## bond scission of adsorbed IrH(CO)2 that gives Ir(CO)2* and H* on iridium (111)
harmonic transition-state theory on optB88-vdW//rev-vdW-DF2 results
remark: the same calculation in rev-vdW-DF2 missed its lab check on barriers
log10 of the forward rate constant in s⁻¹ (200 °C): 10.7
log10 of the forward rate constant in s⁻¹ (300 °C): 11.0
log10 of the forward rate constant in s⁻¹ (400 °C): 11.2
log10 of the backward rate constant in s⁻¹ (300 °C, per site at unit coverages): 10.8

## Mo(110) (clean surface), N atom (bonded to 3 Mo of the surface) of adsorbed atomic N, surface coverage 0.89 nm⁻²
r²SCAN ΔSCF on r²SCAN+rVV10 geometries results
remark: not checked against measurements
core-level N 1s binding-energy shift (relative to N bonded to 3 H in gaseous NH3, after adding the adsorbate-free surface's work function): -4.53 eV
initial-state part of the N 1s shift (relative to N bonded to 3 H in gaseous NH3, after adding the adsorbate-free surface's work function): 1.20 eV
final-state (screening) part of the N 1s shift (relative to N bonded to 3 H in gaseous NH3, after adding the adsorbate-free surface's work function): -5.73 eV

## cadmium-doped zinc blende ZnO, 16.7 at.% on the cation sublattice, fully relaxed Zn40Cd8O48 supercell, one special quasi-random structure
DFT (PBEsol) results
remark: not checked against measurements
lattice constant a: 4.627 Å

## gaseous FeBr(CO)2⁺, quintet, cation of: bromodicarbonyliron
ωB97X-D3(BJ) results
Fe-Br distance: 2.223 Å
Fe-C distance (center to ligand): 2.131 Å
Br-Fe-C angle: 113 degrees
C-Fe-C angle: 134 degrees

## wurtzite ZnO with 33.3% Sr on the cation sublattice, no applied stress, one SQS realization with cell contents Zn32Sr16O48, uniformly poled (one domain)
DFT-LDA results
remark: not checked against measurements; linear only in small strains
piezoelectric constant e33: 1.30 C/m²
piezoelectric constant e31: -1.14 C/m²
piezoelectric constant e15: -0.67 C/m²
piezoelectric constant e31,f of a clamped film: -2.00 C/m²

## reduced-density amorphous InGaZnO4 (ρ = 5.24 g cm⁻³), O atom (neighbours Ga at 1.88 Å (which has 5 O), Zn at 1.88 Å (3 O), In at 2.13 Å (5 O); 2.53 Å from the defect) at an O vacancy holding two H (charge +1; as two H on metals; the missing O was bonded to 2 Ga and 2 Zn; nearest metals Ga at 1.8 Å, Zn at 2.1 Å, Ga at 2.7 Å, Zn at 3.0 Å and Zn at 3.6 Å)
r2SCAN meta-GGA results
remark: a learned potential made the glass; the structure isn't a minimum in HSE06; this form is never the stable one in HSE06
isotropic ¹⁷O hyperfine coupling: -37.0 MHz
principal ¹⁷O hyperfine value (smallest in size): -6.0 MHz
principal ¹⁷O hyperfine value (middle in size): -7.0 MHz
principal ¹⁷O hyperfine value (largest in size): -97.0 MHz

## a-InGaZnO (In:Ga:Zn = 1:1:4), O atom (bonded to 1 Ga and 3 Zn; 3.56 Å from the defect) at interstitial H (charge +1; as a hydroxyl; nearest metals Ga at 2.5 Å, Zn at 2.5 Å, Zn at 2.5 Å, Zn at 2.6 Å and Zn at 2.9 Å)
r2SCAN meta-GGA results
remark: such values missed their lab check; a learned potential made the glass
quadrupole coupling C_Q of ¹⁷O: -3.22 MHz
field-gradient asymmetry η: 0.50

## gaseous CH2, name: methylene
ωB97X-D3(BJ) results
zero-point energy: 0.471 eV

## originally bare (10-10) face of wurtzite-type ZnO after uptake of 3.0 HF molecules per square nanometer, surface area of 1.34 nm² per cell
r²SCAN+rVV10 results
remark: from a provisional projection
mean F-Zn ICOHP (added F bonded to 1 Zn): -2.09 eV
mean F-Zn bond order ICOBI (added F bonded to 1 Zn): 0.25

## the Σ9 (221)[1-10] symmetric tilt grain boundary in fcc Al
PBEsol + Landauer transport results
remark: the same calculation in r2SCAN missed its lab check
specific resistance: 0.347 fΩ m²
mean electron reflection probability: 33.7 %
Landauer conductance per area: 0.9697 ×10¹⁵ S/m²

## Si(100)-(2×1), with one OH and one H on each dimer, and every OH on the same side of the row, band of the Mo-Cl stretch of Cl bonded to Mo (mixed with the skeletal bend at Mo bonded to Cl and three O; one mode per cell) at the reacting site after the step O-H* + MoO2Cl2 → O-MoO2Cl* + HCl, 1.2 nm² cell
r²SCAN+rVV10 results
remark: the product may have lower forms
harmonic wavenumber: 430 cm-1
harmonic wavenumber with D in place of H: 430 cm-1

## α-cristobalite SiO2 (101) with silanol number α_OH = 4.9 nm⁻² (single silanols), surface O atom (bonded to H and Si, and to Ru of the adsorbate; donating an H bond to O; 0.1 Å below the adsorbate-free surface's top heavy atom) beside the adsorbed product of the step O-H* + Ru(EtCp)(dmpd) → O-Ru(dmpd)* + EtCpH (dmpd = 2,4-dimethylpentadienyl), surface coverage 0.61 nm⁻²
r²SCAN ΔSCF on r²SCAN+rVV10 geometries results
remark: its lab check passed, but had no case like this; the product may have lower forms
core-level O 1s binding energy (from the vacuum level of the adsorbate-free surface, calibrated to one measured line): 538.95 eV
core-level O 1s binding-energy shift (relative to the substrate's own line): 0.98 eV
initial-state part of the O 1s shift (relative to the substrate's own line): 0.93 eV
final-state (screening) part of the O 1s shift (relative to the substrate's own line): 0.05 eV